formula  space group  case  functional  V/N [A^3/atom]
Rb2CdCl4  I4/mmm  -  vdW-DF-cx  30.5
Mg2STe  P3m1  -  r2SCAN meta-GGA  27.8
Al$_6$As$_5$Sb  P$\bar{4}$m2  under an applied pressure of 3 GPa  GFN1-xTB (tight binding)  21.4
RbHgScF6  P312  -1.2% uniaxial strain along [11-20]  PET-OMat-S+D3(BJ) (machine-learned potential)  19.3